Computed values

Compound	System	Functional	Remark	Formation energy with Fermi level in mid gap [eV]	Most stable charge with Fermi level in mid gap [e]	Formation energy with Fermi level at valence band top (charge +1) [eV]	Formation energy with Fermi level at valence band top (charge -1) [eV]
LiNbO3-type LiTaO3	H interstitial, chemical potentials referenced to the elemental phases	HSE	a lower state may be missing; not checked against measurements	-0.64	1	-3.38	6.04